| Formula | Space group | Functional | Bulk modulus [GPa] |
|---|---|---|---|
| Ti4WCu3 | P4/mmm | PET-OMat-S (machine-learned potential) | 130 |
| Al3Bi2SbO6 | C2/m | MACE-MPA-0 (machine-learned potential) | 158 |
| In5As2Sb3 | Imm2, orthorhombic | DFT-PBEsol | 47 |
| Sr3Ba3P3I2Cl | Cm, monoclinic | PET-OMat-S (machine-learned potential) | 26 |
| PoSe2 | C2/m, monoclinic | rVV10 | 35 |
| VLi2KO4 | I-42m, tetragonal | SevenNet-l3i5 (machine-learned potential) | 51 |
| Pd3Mo | P63/mmc, hexagonal | DFT-PBEsol | 238 |
| PdCoMn4Nb6 | I4/mmm, tetragonal | DFT-PBEsol | 222 |
| Cd3Cu | P4/mmm | PET-OMAD-S (machine-learned potential) | 74 |
| CuSiSbS | R3m | DFT-PBEsol | 71 |
| Mo3Ge2Si4 | C222, orthorhombic | DFT-PBEsol | 207 |
| ZrTiGe2O8 | Immm | DFT-r2SCAN | 231 |